compound & space group & functional & theoretical E$_g$^dir − E$_g$ (optimally tuned hybrid) [eV] & tuned percentage of short-range HF exchange [%] & ⟨r²⟩ − ⟨r⟩² of the Wannier function used for tuning [Å²] \\
\hline
tetragonal VBO$_4$ & I$\bar{4}$, no. 82 & an optimally tuned hybrid (PBE-based) & 0.00 & 23.5 & 1.79 \\